Calculated properties

[rMS-RPBEl] TaMo3CN3 in P3m1, Cl at the C position, substitution level 1/4 (remark: doubtful: it includes the strain energy of another functional's geometry): substitution energy = 4.10 eV
[optB88-vdW] Ti2WMoSe8 in Imm2, Cl substituting for Se (site 3 of 4), 1 in 16 (remark: doubtful: it includes the strain energy of another functional's geometry): substitution energy = -1.19 eV
[BEEF-vdW] LaScGa6 in P4/mmm, Ge at the Ga position (next to 8 Ga, 2 La and 2 Sc), substitution level 1/24 (remark: doubtful: it includes the strain energy of another functional's geometry): substitution energy = 0.13 eV
[PBEsol] HfCo8 in I4/mmm, Ni at the Co position (next to 10 Co and 2 Hf), substitution level 1/24: substitution energy = -0.07 eV
[PBEsol] Hf2PdSi2 in Immm, As at the Si position, substitution level 1/16: substitution energy = 0.28 eV
[PBEsol] alpha-GeTe in R3m, Au at the Ge position, substitution level 1/16 (remark: doubtful): substitution energy = 0.43 eV
[PET-OMat-S (machine-learned potential)] Rb2InBiBr6 in R3, Sr at the Rb position (site 1 of 2), substitution level 1/6: substitution energy = -0.76 eV
[r2SCAN] Ga3AlNP3 in Pmm2, In at the Ga position (site 3 of 3), substitution level 1/12: substitution energy = 0.73 eV
[SOGGA] tetragonal SrTiO3, N at the O position (6-fold site), substitution level 1/24 (remark: doubtful: it includes the strain energy of another functional's geometry): substitution energy = 5.24 eV
[MS0] plattnerite (PbO2), Re at the Pb position, substitution level 1/8 (remark: doubtful: it includes the strain energy of another functional's geometry): substitution energy = -2.96 eV
[PBEsol] rock salt MgSe in Fm-3m, Bi at the Mg position, substitution level 1/16: substitution energy = 3.59 eV
[LAK] BeAl2SiN4 in I-42m, Ga at the Al position, substitution level 1/16 (remark: doubtful: it includes the strain energy of another functional's geometry): substitution energy = 1.93 eV